Calculated properties

the Ta-Mo-Pt compound TaMoPt6 (Pmm2) was studied in r2SCAN meta-GGA, where its unscreened intraband plasma energy equals 3.34 eV, its lowest bare plasma energy over all polarisations equals 1.96 eV, its solar absorptance αs (opaque) equals 39 %, its daylight transmittance of a 10 nm film equals 13 %, its width of the hyperbolic region equals 0.00 eV and its mean ε2 over 800–2500 nm (interband only, no Drude term) equals 42. Within r2SCAN meta-GGA, vanadium iron arsenide (VFeAs2) (Pmc21) is found to have a bulk resistivity times mean free path along the axis where the product is largest of 168 ×10⁻¹⁶ Ω m². Within r²SCAN+rVV10, VZrAt6 (P-31m) is found to have an energy separation to the next valence band of the same spin of 0.00 eV. Within r2SCAN meta-GGA, SrMgAg2Al2 (P-3m1) is found to have an imaginary dielectric function ε2 (interband only) at 3 eV of 11 and an imaginary dielectric function ε2 (interband only) at 5 eV of 3.2.